compound	symmetry	case	method	atomic volume [Å^3/atom]
Sc₄AsP₃S₈Se₈	C2	-	PBEsol	24.1
platinum mercury fluoride PtHgF₆	R3̄	+1.6% uniaxial strain along [0001]	SevenNet-0 (machine-learned potential)	15.0